Calculated properties

When substitutional phosphorus on the carbon site (P_C) (site 3 of 4) in trigonal Hf2Ti3Nb3C4 (P3m1) (substituted fraction x = 1/16) is calculated with hybrid DFT (HSE06), the DOS within ~0.4 eV of E_F is 0.499 states/eV per atom. When substitutional zinc on the calcium site (Zn_Ca) in cubic Ca3AlO (Pm-3m) (substituted fraction x = 1/24) is calculated with SOGGA, the DOS within ~0.4 eV of E_F is 0.524 states/eV per atom. When substitutional tungsten on the tantalum site (W_Ta) in trigonal K3ScTa2O9 (P-3m1) (doped with 16.7% tungsten) is calculated with mBEEF, the DOS within ~0.4 eV of E_F is 0.520 states/eV per atom. We ran MN15-L on substitutional arsenic on the chromium site (As_Cr) in cubic TiCr2 (Fd-3m) (substituted fraction x = 1/16) (remark: doubtful: the average over energy may be far from the value at the Fermi level itself, and can even change the other way) and found that its DOS within ~0.4 eV of E_F is 0.705 states/eV per atom.